Calculated properties

| Compound | Space group | System | Functional | Remark | Result |
|---|---|---|---|---|---|
| P2 Se5 | #43 | +2.4% biaxial strain in the (100) plane | optB88-vdW | doubtful: the gap is so narrow that the bands may be inverted | mean electron effective mass 0.63 electron masses |
| 2H-SiC | P63mc | -1% biaxial strain in the (0001) plane | LDA | - | energy relative to the unstrained cell 4.010 meV/atom; mean in-plane stress, positive in tension -6.478 GPa |